Computed values

orthorhombic AsIn3PSb (Pmm2), neutral As_{P} (site 2 of 2), 24-atom cell, chemical potentials of the pure elements / DFT (PBEsol) / defect formation enthalpy ΔH_f: -0.04 eV
rhombohedral Al3AsInP3 (R3m), neutral V_{P} (next to 1 Al and 3 In), 32-atom cell, chemical potentials of the pure elements / vdW-DF3-opt1 (remark: doubtful) / defect formation enthalpy ΔH_f: 2.30 eV